| Formula | Symmetry | Case | Theory | Volume [Å³ per atom] |
|---|---|---|---|---|
| CdGeBr6 | #146 | - | LDA | 26.8 |
| CaMnO2 | #12 | -2.4% isotropic strain within the (001) plane | PET-OMat-S (machine-learned potential) | 12.3 |